We ran LDA on O1 Ti1 Zr3 [Pm-3m, cubic] and found that its ΔEf is -1.28 eV atom⁻¹.
When YZrIr2Al [F222] is calculated with r2SCAN+rVV10, the average DOS within approximately ±0.4 eV of the Fermi level is 0.668 states/eV per atom.